Computed values

Formula	Case	Theory	Remark	Quadrupole coupling C_Q of ¹⁷O [MHz]
a-InGaZnO4	O atom (bonded to 2 In, 1 Ga and 1 Zn; 2.95 Å from the defect) at an O vacancy holding one H (charge -1; as H on metal; the missing O was bonded to 3 In and 1 Ga; nearest metals In at 2.1 Å, In at 2.3 Å, Ga at 2.4 Å, In at 2.6 Å and Ga at 3.7 Å)	HSE06 on r²SCAN geometries	such values missed their lab check; a learned potential made the glass; metals trap two of the electrons, and in HSE06 such forms are almost never as stable as charge +1	3.95